We ran r2SCAN on LuCuW2O8 (space group P2/c) and found that its calculated E_g (direct) is 1.25 eV and its calculated band-gap energy (incl. SOC) is 1.08 eV.
We ran r2SCAN on Y₃PdAl₃Sn₂ (space group P-62m, hexagonal) and found that its formation energy per atom is -0.78 eV/atom.
When CrRu₄Al₃ (space group I4/mmm, tetragonal) is calculated with r2SCAN, the ħω_p (intraband, unscreened) is 3.68 eV, the unscreened plasma energy (minimum over polarisation directions) is 2.91 eV, the lowest volume plasmon energy E_p is 21.49 eV, the absorptance averaged over the solar spectrum in the opaque limit is 40 %, the visible transmittance T_vis at a film thickness of 10 nm is 13 % and the spectral width of the hyperbolic regime is 0.00 eV.
When YAu3Al2 (space group Cmmm) is calculated with r2SCAN, the ħω_p (intraband, unscreened) is 5.71 eV, the unscreened plasma energy (minimum over polarisation directions) is 5.34 eV, the lowest volume plasmon energy E_p is 12.40 eV, the plasmonic quality factor −ε_1/ε_2 at 633 nm is 0.15, the absorptance averaged over the solar spectrum in the opaque limit is 39 % and the visible transmittance T_vis at a film thickness of 10 nm is 31 %.
When Ba3Zn (space group Pnma) is calculated with r2SCAN, the magnetic moment per atom is 0.07 μB/atom.
When VNi₆Sn (space group P4/mmm, tetragonal) is calculated with r2SCAN, the bulk modulus is 208 GPa.
We ran r2SCAN+rVV10 on Zr5Te8 (space group C2/m) and found that its shortest Zr–Te bond length is 2.86 angstrom.
We ran r2SCAN+U on Fr₂NaMoF₆ (space group Fm-3m, cubic) and found that its shortest Mo–F bond length is 2.08 angstrom, its shortest Na–F bond length is 2.41 angstrom and its shortest Fr–F bond length is 3.18 angstrom.
We ran r2SCAN on MnPdGa2 (space group P4/mmm) and found that its formation energy per atom is -0.38 eV/atom.
We ran r2SCAN on Sc₅Ir₄Ag (space group P4/mmm, tetragonal) (remark: metallic, and in good metals electrons carry most of the heat) and found that its ratio of bulk modulus to shear modulus is 2.07, its longitudinal elastic wave velocity (v_l) is 4.75 km s⁻¹, its transverse acoustic velocity is 2.58 km s⁻¹, its mean sound speed is 2.88 km s⁻¹, its Debye temp. is 331 K and its minimum lattice thermal conductivity is 0.83 W/m·K.
We ran r2SCAN+rVV10 on C14H16Cl2N2O6 (space group P-1) and found that its formation energy per atom is -0.39 eV/atom.
We ran r2SCAN on SrCa₂Mg₃ (space group P4/mmm, tetragonal) and found that its spectral width of the hyperbolic regime is 0.00 eV and its average interband ε₂ between 800 and 2500 nm is 11.
When InPo (space group R3m, rhombohedral) is calculated with r2SCAN+rVV10, the formation energy per atom is -0.29 eV/atom.
When NH₄Fe(HAsO₄)₂ (space group P-1, triclinic) is calculated with HSE06, the calculated E_g (direct) is 3.73 eV.
We ran r2SCAN on BaSr7Nb8O24 (space group Pm-3m) and found that its modulus of rigidity is 86.8 GPa, its modulus of elasticity is 224 GPa, its Poisson's ratio is 0.29, its density ρ is 5.89 g/cm³, its inverse volume compressibility is 177 GPa and its A^U is 0.32.
We ran r2SCAN+rVV10 on (O₂)RhF₆ (space group P-1, triclinic) and found that its mean net atomic charge of Rh from Bader analysis is 2.41 e, its mean net atomic charge of O from Bader analysis is 0.16 e and its mean net atomic charge of F from Bader analysis is -0.46 e.
When K₂PuF₆ (space group Immm, orthorhombic) is calculated with r2SCAN+U, the hull distance is 0.0 meV atom⁻¹ and the density ρ is 4.78 g/cm³.
When Ce2SeS2 (space group Immm) is calculated with r2SCAN+rVV10, the hull distance is 84 meV atom⁻¹, the E_coh per atom is 5.77 eV/atom and the density ρ is 4.43 g/cm³.
When BaCaMgF₆ (space group P-31c, trigonal) is calculated with r2SCAN, the Ca NQCC (absolute value) is 2.50 MHz, the highest Ca NQR frequency is 0.536 MHz, the magnesium electric field gradient (V_zz) is 0.094 ×10²¹ V/m², the η of the EFG at Mg is 0.00, the Mg NQCC (absolute value) is 0.451 MHz and the highest Mg NQR frequency is 0.135 MHz.
When bromine (space group Cmce, orthorhombic) is calculated with r2SCAN+rVV10, the n(Br 4p) per atom summed over filled states is 5.0 and the VBM-referenced center of mass of the occupied Br 4p partial DOS is -2.31 eV.
When Fe2Pt8Ag (space group C2/m) is calculated with r2SCAN, the iron 3d density of states at the Fermi energy per eV per iron atom is 0.63, the platinum 5d density of states at the Fermi energy per eV per platinum atom is 0.60 and the silver 4d density of states at the Fermi energy per eV per silver atom is 0.13.
When Sr₂Zn₂Si (space group C2/m, monoclinic) is calculated with r2SCAN, the n(Zn 3d) per atom summed over filled states is 10, the normalized first moment of the occupied Zn 3d projected density of states about E_F is -7.36 eV, the n(Si 3p) per atom summed over filled states is 4.3 and the normalized first moment of the occupied Si 3p projected density of states about E_F is -2.01 eV.
We ran r2SCAN shifted to the HSE06 gap on SrCaTc₂O₈ (space group I-4, tetragonal) and found that its long-wavelength refractive index is 2.13, its ion-clamped dielectric constant is 4.52, its optical constant n at 589 nm is 2.33, its long-wavelength birefringence is 0.079, its birefringence (λ = 589 nm) is 0.030 and its direct optical absorption onset E_onset at 1 μm⁻¹ is 1.89 eV.
When Ti3FePd12 (space group P4/mmm) is calculated with r2SCAN, the iron electric field gradient (V_zz) is -0.22 ×10²¹ V/m² and the η of the EFG at Fe is 0.08.